formula & space group & case & theory & result \\
\hline
MoW3Ge2Si6 & Pm, no. 6 & +1% uniaxial deformation along [010] & MACE-MPA-0 (machine-learned potential) & total energy per atom referenced to zero strain 2.155 meV/atom; uniaxial stress (+ tensile, − compressive) 4.939 GPa \\
MgZn3O4 & Pm & +1.5% uniaxial strain along [001], other dimensions held & PBEsol & total energy per atom referenced to zero strain 1.446 meV/atom; uniaxial stress (+ tensile, − compressive) 2.933 GPa \\
Ti2Sr2Sb2OF2 & I4/mmm, no. 139 & (001) in-plane biaxial strain of -1% & SevenNet-0 (machine-learned potential) & total energy per atom referenced to zero strain 2.218 meV/atom; mean in-plane stress σ∥ (positive = tensile) -1.885 GPa \\
double perovskite TaLa2NaO6 & - & [010]–[001] shear strain: +4.5% & PBEsol & total energy per atom referenced to zero strain 5.568 meV/atom; shearing stress 2.883 GPa \\
C2H2N4O12 & P21/c, no. 14 & (010) in-plane biaxial strain of -1.2% & PET-OMat-S+D3(BJ) (machine-learned potential) & total energy per atom referenced to zero strain 0.202 meV/atom; mean in-plane stress σ∥ (positive = tensile) -0.214 GPa \\
Pt3SSe5 & P31m, no. 157 & +1.5% uniaxial deformation along [11-20] & rev-vdW-DF2 & total energy per atom referenced to zero strain 1.612 meV/atom; uniaxial stress (+ tensile, − compressive) 1.667 GPa \\
AgBC4N4 & P-43m & +1.6% biaxial strain in the (001) plane & PET-OMat-S (machine-learned potential) & total energy per atom referenced to zero strain 0.195 meV/atom; mean in-plane stress σ∥ (positive = tensile) 0.147 GPa \\
zinc-blende GaN & F-43m & -1.6% uniaxial strain along [110] & PET-OMat-S+D3(BJ) (machine-learned potential) & total energy per atom referenced to zero strain 2.551 meV/atom; uniaxial stress (+ tensile, − compressive) -4.567 GPa \\
Pb3CdSe4 & P4/mmm & +2% biaxial strain in the (100) plane & r²SCAN & total energy per atom referenced to zero strain 6.273 meV/atom; mean in-plane stress σ∥ (positive = tensile) 1.805 GPa \\
W3MoNb12 & I4/mmm, no. 139 & (001) in-plane biaxial strain of -1% & MACE-MPA-0 (machine-learned potential) & total energy per atom referenced to zero strain 4.198 meV/atom; mean in-plane stress σ∥ (positive = tensile) -3.892 GPa \\
Hg2Zn2SSe3 & P3m1, no. 156 & (0001) in-plane biaxial strain of +2.4% & PBEsol+U & total energy per atom referenced to zero strain 7.949 meV/atom; mean in-plane stress σ∥ (positive = tensile) 2.230 GPa \\
Hf4FeCu3 & Pmmm & +1.6% biaxial strain in the (001) plane & PET-OMat-S (machine-learned potential) & total energy per atom referenced to zero strain 5.095 meV/atom; mean in-plane stress σ∥ (positive = tensile) 3.013 GPa \\